Computed values

PET-OMat-S (machine-learned potential) predicts that neutral Va_Sr in SrLaAg2Ge2 [#164] (vs. pure elements, 24 atoms/cell) has a formation energy of 3.18 eV.
DFT-PBEsol gives neutral Ag_Mo (8-fold site) in Mo3Ag [#65] (36-atom supercell, Mo-rich conditions) (remark: doubtful) a formation energy of 1.15 eV.
PET-MAD-S 1.6 (machine-learned potential) gives neutral In_Pt (site 2 of 4) in Ti2Pt9In [#123] (vs. pure elements, 24 atoms/cell) a formation energy of 0.93 eV.
PET-MAD-S 1.6 (machine-learned potential) gives neutral N_C in VW4CN4 [#156] (vs. pure elements, 40 atoms/cell) a formation energy of 0.17 eV.
DFT-PBEsol predicts that neutral He_i in Rb2VBr6 [#225] (vs. pure elements, 36 atoms/cell) has a formation energy of 0.33 eV.
DFT-PBEsol predicts that neutral Va_Hf (14-fold site) in Hf3Co [#63] (24-atom supercell, Co-rich conditions) has a formation energy of 2.59 eV.
DFT-r2SCAN gives neutral H_i in In8P5As2Sb [#38] (vs. pure elements, 32 atoms/cell) (remark: doubtful) a formation energy of 1.31 eV.
DFT (LDA) gives neutral Zn_Mg (site 1 of 2) in MgZnSiO4 [#12] (vs. pure elements, 28 atoms/cell) (remark: doubtful: it includes the strain energy of another functional's geometry) a formation energy of 3.03 eV.
DFT-r2SCAN predicts that a neutral Zn interstitial in SrZnSbF [P4/nmm] (32-atom cell, from the pure elements) has a formation energy of 2.49 eV.
DFT-HSE06 gives neutral Te_In in CuInTe2 [#160] (vs. pure elements, 28 atoms/cell) (remark: doubtful: it includes the strain energy of another functional's geometry) a formation energy of 2.31 eV.
DFT-HSE06 predicts that neutral Va_Al in Ba2Au3Zn4Al [#115] (vs. pure elements, 40 atoms/cell) (remark: doubtful: it includes the strain energy of another functional's geometry) has a formation energy of 0.70 eV.
DFT-PBEsol gives neutral Va_Cu (site 3 of 5) in AuCu5Sn5Bi [#1] (vs. pure elements, 24 atoms/cell) a formation energy of 0.26 eV.
DFT (LDA) predicts that a neutral Y vacancy in Y2AgGa9 [P4/mmm] (24-atom cell, from the pure elements) (remark: doubtful: it includes the strain energy of another functional's geometry) has a formation energy of 3.17 eV.
DFT-r2SCAN predicts that a neutral Si vacancy (site 2 of 5) in SnSi5C4Ge2 [Pm] (24-atom cell, from the pure elements) has a formation energy of -0.10 eV.
DFT-HSE06 predicts that a neutral Si-on-Ge antisite (site 1 of 4) in GeSiC [P1] (48-atom cell, from the pure elements) (remark: doubtful: it includes the strain energy of another functional's geometry) has a formation energy of -0.29 eV.
r²SCAN+SOC predicts that neutral Va_Ir (site 2 of 3) in La2Ir4GaSi3 [#115] (vs. pure elements, 30 atoms/cell) (remark: doubtful: it includes the strain energy of another functional's geometry) has a formation energy of 2.49 eV.
PET-OMat-S (machine-learned potential) predicts that neutral Va_Mo (14-fold site) in Ti2TaMo6 [#12] (vs. pure elements, 27 atoms/cell) has a formation energy of 3.42 eV.
PET-MAD-S 1.6 (machine-learned potential) gives a neutral Al vacancy in Ti4AlC2S [P-6m2] (32-atom cell, from the pure elements) a formation energy of 3.09 eV.
DFT-PBEsol gives neutral Va_Cu (site 1 of 2) in CaMg6Cu6 [#12] (vs. pure elements, 26 atoms/cell) a formation energy of 0.98 eV.
DFT-PBEsol predicts that neutral Li_i in CdZn5S6 [#146] (vs. pure elements, 24 atoms/cell) has a formation energy of 0.84 eV.
DFT-r2SCAN gives neutral Cu_i in CaMg2S3 [#71] (vs. pure elements, 30 atoms/cell) a formation energy of 3.46 eV.
DFT-HSE06 predicts that neutral Va_Mg (site 1 of 4) in Mg2CdZnO4 [#6] (vs. pure elements, 32 atoms/cell) (remark: doubtful: it includes the strain energy of another functional's geometry) has a formation energy of 8.70 eV.
DFT-HSE06 predicts that a neutral Ti vacancy in Ti6N2O [P-31m] (27-atom cell, from the pure elements) (remark: doubtful: it includes the strain energy of another functional's geometry) has a formation energy of 3.96 eV.
DFT-HSE06 predicts that neutral Zn_Cd in Cd2HgZnS4 [#25] (vs. pure elements, 32 atoms/cell) (remark: doubtful: it includes the strain energy of another functional's geometry) has a formation energy of -0.33 eV.
DFT-r2SCAN predicts that neutral Va_B (next to 6 Ir) in Pu2Ir3Rh3B4 [#191] (vs. pure elements, 24 atoms/cell) (remark: doubtful: it includes the strain energy of another functional's geometry) has a formation energy of 0.34 eV.
DFT-PBEsol predicts that neutral Sb_As in Al6P3AsSb2 [#156] (vs. pure elements, 48 atoms/cell) has a formation energy of 0.87 eV.
DFT-r2SCAN gives neutral Va_Zr in ZrTi2VN4 [#22] (vs. pure elements, 32 atoms/cell) a formation energy of 3.61 eV.
PET-OMat-S (machine-learned potential) gives neutral Cu_i in CsCuSe4 [#19] (vs. pure elements, 48 atoms/cell) a formation energy of 0.53 eV.
DFT-HSE06 predicts that a neutral Hg vacancy in a sheet of HgI2 (24-atom cell, Hg-rich) (remark: doubtful: it includes the strain energy of another functional's geometry) has a formation energy of 1.90 eV.
SevenNet-l3i5 (machine-learned potential) gives neutral Va_In (site 2 of 2) in Sc3In3Ga2N8 [#10] (vs. pure elements, 32 atoms/cell) a formation energy of 0.90 eV.
DFT-HSE06 predicts that neutral O_i in TaAu2Cu [#123] (vs. pure elements, 32 atoms/cell) (remark: doubtful: it includes the strain energy of another functional's geometry) has a formation energy of -1.65 eV.
DFT-PBEsol predicts that neutral Va_Cu in K3Cu3As2 [#166] (vs. pure elements, 32 atoms/cell) has a formation energy of 0.77 eV.